First-principles data

Pd(001)/InTaO4(010) stack
functional: r2SCAN+rVV10
remark: this method failed a lab check: a work of adhesion's change between two substrates
work of separation: 1.43 J/m²
work of adhesion (at most twice the metal's surface energy): 1.43 J/m²
contact angle: 109 degrees

Pna21 MgSiN2(010) on P3121 GaPO4(10-10)
functional: r2SCAN+rVV10
work of separation: 1.16 J/m²
shortest distance across: 1.77 Å
interface dipole: 0.77 eV

I4/mmm Ba2ZrO4(001) on I-42d SiO2(001)
functional: r2SCAN+rVV10
shortest distance across: 1.59 Å

I-42d ZnSnAs2(110) on F-43m BeTe(110)
functional: HSE06
remark: not checked against measurements
valence offset (film less substrate): 0.28 eV
conduction offset (film less substrate): -1.43 eV